Simulation summary

Mg6Cd2Zn4Te3Se9 (Pm) (on the lattice of Mg6Cd2Zn4Te3S9) was studied in DFT (PBEsol), where its average distance from each atom to its closest neighbor equals 2.490 angstrom and its mean distance between the selenium site and the 4 closest atoms equals 2.507 angstrom.

Within hybrid DFT (HSE06), InS₂Sb (R3m, rhombohedral) (+0.75% biaxial strain in the (0001) plane) is found to have a calculated minimum direct energy gap of 0.858 eV and a hole effective mass (harmonic mean over directions) of 0.476 mₑ.

GeOs₄P₃Sr₂ (Amm2, orthorhombic) (at 9 GPa) was studied in DFT (PBEsol), where its V/N equals 16 Å³/atom.

Within DFT (r2SCAN), CrN₄Ta₄W₃ (I4mm, tetragonal) (+1.5% biaxial strain in the (001) plane) is found to have a unit-cell edge length a of 4.394 angstrom, a cell parameter along the c axis of 15.32 angstrom, a mass density of 15.54 g/cm^3, an average distance from each atom to its closest neighbor of 2.167 angstrom, a shortest Cr–neighbor distance in the first coordination shell of 2.079 angstrom and a longest Cr–neighbour distance in the first coordination sphere of 2.079 angstrom.